First-principles data

| crystal | space group | system | functional | remark | result |
|---|---|---|---|---|---|
| α-Ge | - | Bi_Ge–Va_Ge, at the measured lattice, charge 0, spin 1/2, about Cs symmetry, nucleus: Ge with 3 Ge at 2.46 to 2.49 Å, 3.59 Å from the atom with the most spin | r2SCAN on HSE06 geometries | probably depends on the cell's size; sensitive to the k-mesh | net spin on the atom (in its Voronoi cell) -0.013 electrons |
| corundum (Al2O3) | - | Mo_Al, charge +1, spin 1, about C1 symmetry, nucleus: Mo with 6 O at 1.94 to 2.05 Å, part of the defect and with the most spin | DD-PBE0 on HSE06 geometries | - | net spin on the atom (in its Voronoi cell) 1.591 electrons |
| ordered Hf0.5Zr0.5O2 | Pc, No. 7 | Ga_Hf–Ti_Hf, polar orthorhombic phase, Hf and Zr in alternate (001) planes, charge 0, spin 1/2, about C1 symmetry, nucleus: Ti with 7 O at 1.85 to 2.38 Å, part of the defect, 1.85 Å from the atom with the most spin | hybrid DFT (HSE06) | a lower, rearranged state exists | net spin on the atom (in its Voronoi cell) -0.036 electrons; net s spin on the atom (in its PAW sphere) -0.002 electrons; net p spin on the atom (in its PAW sphere) -0.004 electrons; net d spin on the atom (in its PAW sphere) -0.034 electrons |
| monoclinic HfO2 | P21/c, No. 14 | Os_Hf, charge +1, spin 3/2, about C1 symmetry, nucleus: Hf with 7 O at 2.03 to 2.33 Å, 3.37 Å from the atom with the most spin | r2SCAN on HSE06 geometries | - | net spin on the atom (in its Voronoi cell) 0.007 electrons |
| 4H-SiC | - | Ti_Si–O_i, 4H polytype, charge -1, spin 1/2, on the quasi-cubic site of Si, about Cs symmetry, nucleus: Si with 4 C at 1.87 to 1.89 Å, 5.21 Å from the atom with the most spin | r2SCAN on HSE06 geometries | this charge is never the stable one; sensitive to the k-mesh | net spin on the atom (in its Voronoi cell) 0.008 electrons |
| diamond cubic Si | - | Ga_Si–S_Si, charge 0, spin 1/2, about C3v symmetry, nucleus: Si with 4 Si at 2.36 Å, 4.5 Å from the atom with the most spin, mean of 3 alike | PBEsol on HSE06 geometries | probably depends on the cell's size | net spin on the atom (in its Voronoi cell) 0.002 electrons |
| zinc-blende GaP | - | Hf_Ga, charge -1, spin 1, about C3v symmetry, nucleus: Ga with 4 P at 2.34 to 2.37 Å, 3.91 Å from the atom with the most spin, mean of 3 alike | r2SCAN on HSE06 geometries | - | net spin on the atom (in its Voronoi cell) 0.024 electrons |
| HfSiO4 | I41/amd | Si on Hf's site next to Ti on Hf's site, charge +1, spin 1/2, about C1 symmetry, nucleus: Hf with 8 O at 2.07 to 2.48 Å, 2.16 Å from the atom with the most spin | PBEsol on HSE06 geometries | - | net spin on the atom (in its Voronoi cell) -0.008 electrons |
| wurtzite AlN | P63mc | Be on Al's site next to Ti on Al's site, charge -1, spin 1/2, about Cs symmetry, nucleus: Al with 4 N at 1.87 to 1.92 Å, 3.26 Å from the atom with the most spin, mean of 2 alike | hybrid DFT (HSE06) | - | net spin on the atom (in its Voronoi cell) 0.005 electrons; net s spin on the atom (in its PAW sphere) 0.001 electrons; net p spin on the atom (in its PAW sphere) 0.002 electrons; net d spin on the atom (in its PAW sphere) 0.001 electrons |
| monoclinic ZrO2 | P21/c | Nb on Zr's site next to a vacancy of O, charge -1, spin 1, on the O site with 4 Zr at a mean 2.21 Å, about C1 symmetry, nucleus: Zr with 6 O at 2.01 to 2.32 Å, 3.3 Å from the atom with the most spin | DD-PBE0 on HSE06 geometries | - | net spin on the atom (in its Voronoi cell) -0.007 electrons |
| ZB GaAs | - | N_As–Si_Ga, charge 0, spin 1/2, about Cs symmetry, nucleus: Ga with 4 As at 2.45 to 2.48 Å, 7.59 Å from the atom with the most spin, mean of 2 alike | DD-PBE0 on HSE06 geometries | this charge is never the stable one; probably depends on the cell's size | net spin on the atom (in its Voronoi cell) 0.017 electrons |
| zinc-blende InP | - | Cd_In–Cd_In, charge -1, spin 1/2, about C2v symmetry, nucleus: P with 2 In at 2.52 Å and 2 Cd at 2.60 Å, with the most spin | r2SCAN on HSE06 geometries | probably depends on the cell's size | net spin on the atom (in its Voronoi cell) 0.242 electrons |